Computed values

LAK ΔSCF on r²SCAN geometries gives a Zn atom (neighbours O at 1.84, 1.90 and 1.97 Å; nearest metal Ga at 3.05 Å) in amorphous Ga-Zn oxide (Ga:Zn = 1:1) (defect-free, quenched sample 3) (remark: not checked against measurements; a learned potential made the glass) an E<sub>B</sub>(Zn 2p) − ⟨E<sub>B</sub>(Zn 2p, defect-free film)⟩ of 0.63 eV. HISS gives near-interfacial oxygen vacancy in the HfSiO<sub>4</sub>/Si(001) system (0.7 Å into a-HfSiO<sub>4</sub> from interface 2 (lower Si(001)/a-HfSiO<sub>4</sub> interface), site bonded to 2 Hf and 1 Si) (remark: one site in one model; a metastable level in HSE06; the same calculation in HSE06 missed its lab check) an E(+1/0) − E<sub>V</sub>, with E<sub>V</sub> of Si of 0.10 eV. PBEsol predicts that tantalum carbide (No. 225) (tensile axis ∥ [110], all other σ<sub>ij</sub> = 0) (remark: past the first instability in r2SCAN) has a true axial stress σ<sub>t</sub> under 10% tensile strain of 39.5 GPa, a true axial stress σ<sub>t</sub> under 12.5% tensile strain of 45.7 GPa, a true axial stress σ<sub>t</sub> under 15% tensile strain of 50.5 GPa, a true axial stress σ<sub>t</sub> under 17.5% tensile strain of 53.6 GPa, a true axial stress σ<sub>t</sub> under 20% tensile strain of 55.4 GPa and a true axial stress σ<sub>t</sub> under 22.5% tensile strain of 57.3 GPa. HSE06 gives a substitutional manganese impurity at the hafnium site (Mn<sub>Hf</sub>) in ordered Hf<sub>0.5</sub>Zr<sub>0.5</sub>O<sub>2</sub> (No. 7) (polar orthorhombic phase, Hf and Zr in alternate (001) planes, charge 0, spin 3/2, about C1 symmetry, nucleus: Hf with 7 O at 2.02 to 2.37 Å, 3.43 Å from the atom with the most spin) (remark: hardly checked against measurements for such a metal; the isotropic part lacks core polarization) a ¹⁷⁷Hf A-tensor eigenvalue of smallest magnitude of 1.71 MHz, an intermediate-magnitude principal value of the ¹⁷⁷Hf hyperfine tensor of 1.89 MHz and a hafnium-177 hyperfine interaction tensor eigenvalue farthest from zero of 2.49 MHz. PBEsol (partly with r²SCAN force constants) + T-matrix and Boltzmann transport predicts that the titanium interstitial (Ti<sub>i</sub>) in wurtzite aluminum nitride (No. 186) (q = +2, S = 2/2, n<sub>def</sub> = 1×10²⁰ cm⁻³, without phonon–carrier scattering, orientational average) (remark: the same calculation in r2SCAN missed its lab check on dopants that give free carriers; the defect's scattering is probably a little low; leaves out scattering by the defect's spin or reorientation) has a suppression of the phonon thermal conductivity at 300 K of 57 % and an extra thermal resistivity at T = 300 K of 4.3 m K/kW. r²SCAN with a full core hole gives an O atom (neighbours Ga at 1.83 Å (which has 4 O), Zn at 1.99 Å (4 O), Zn at 2.02 Å (4 O), Zn at 2.27 Å (5 O)) in amorphous Ga-Zn oxide (Ga:Zn = 1:5) (defect-free, quenched sample 6, 1 eV broadening, energy scale calibrated to ZnO's measured peak) (remark: not checked against measurements; a learned potential made the glass) an O K-edge peak absorption cross section (single peak) of 0.98 Mb. r²SCAN + one-dimensional multiphonon theory with HSE06 coupling predicts that a vacancy on the yttrium sublattice (V<sub>Y</sub>) in cubic yttrium oxide (No. 206) (Y site type: 6 × O at mean 2.28 Å, spin polarization 3 μB at q = +2 and 2 μB at q = +1) (remark: the spin is unsure; one charge would lose its carrier to a band; the host also self-traps holes; from an extrapolated curve; such values missed their lab check badly, and real capture can be far faster) has a σ<sub>p</sub>(T = 300 K) for direct multiphonon capture of a hole at a defect of charge +1 of 4.2e-22 cm². r²SCAN+rVV10 with PBEsol's Born charges and ε∞ predicts that the Ruddlesden-Popper form of Ba<sub>5</sub>Zr<sub>4</sub>O<sub>13</sub> (stress-free, space group Ccce, the ideal Ruddlesden-Popper cell's axes a ≤ b, single domain at 0 K and fixed strain) (remark: its symmetry isn't settled) has a lowest principal value of the static dielectric constant κ of 30.4, an intermediate principal static relative permittivity of 45.9 and an ε<sub>static</sub> (largest eigenvalue) of 46.0. harmonic transition-state theory on r²SCAN+rVV10//rev-vdW-DF2 predicts that the reaction ZrBr<sub>2</sub>* → ZrBr* + Br* on Al-terminated D023-ZrAl<sub>3</sub>(110) (remark: the same calculation in rev-vdW-DF2 missed its lab check on barriers; the saddle has no imaginary mode on a rigid slab) has a decadic logarithm of the forward rate coefficient in s⁻¹ at 200 °C of 5.0, a decadic logarithm of the forward rate coefficient in s⁻¹ at 300 °C of 6.2, a decadic logarithm of the forward rate coefficient in s⁻¹ at 400 °C of 7.1 and a log10 k<sub>b</sub> (s⁻¹ per site, unit coverages) at 300 °C of 7.4. r²SCAN+rVV10 on rescaled rev-vdW-DF2 geometries gives the Al-terminated NiAl(100) slab with one Ni atom substituted for Al in its uppermost atomic plane (remark: the same calculation in rev-vdW-DF2 missed its lab check on pure metals; the clean slab may be magnetic) a substitutional formation energy referenced to ferromagnetic solid Ni and to solid Al of 0.37 eV. r²SCAN+rVV10 gives an isolated TiO<sub>2</sub>(101) slab of 6 cation layers cleaved from bulk anatase (I41/amd) (2 × 1 lateral supercell, no passivation, Mg_Ti ×1 and V_O ×1 per 39 Å² cell, dopants in the outermost cation plane) (remark: not checked against measurements) a layer-resolved mean bond-vector change on doping, cation layer 1 from the dopant side of 0.37 angstrom, a layer-resolved mean bond-vector change on doping, cation layer 2 from the dopant side of 0.11 angstrom, a layer-resolved mean bond-vector change on doping, cation layer 3 from the dopant side of 0.05 angstrom, a layer-resolved mean bond-vector change on doping, cation layer 4 from the dopant side of 0.02 angstrom, a layer-resolved mean bond-vector change on doping, cation layer 5 from the dopant side of 0.01 angstrom and a layer-resolved mean bond-vector change on doping, cation layer 6 from the dopant side of 0.01 angstrom. PBEsol gives the band of the bend of OH bonded to Si (one mode per cell) at the reacting site after the step O-SiMe3* + InMe3 → O-InMe2* + SiMe4 (earlier: SiMe3(NMe2) binds at O-H and loses NMe2 as HNMe2) on α-cristobalite SiO2(101) with 4.9 single silanols per nm² (1.6 nm² cell) (remark: not checked against measurements; another conformer than in r2SCAN+rVV10; the product may have lower forms) an I<sub>IR</sub> per cell (E ⊥ surface) of 40 km/mol.